Computed values

PBEsol predicts that InCoMn [#216] has a density of states within about 0.2 eV of the Fermi level of 1.283 states/eV per atom, a mean Fermi velocity of 2.220 10⁵ m/s, a spin polarisation near the Fermi level of -66.69 % and a largest spin moment on one atom of 3.426 μB.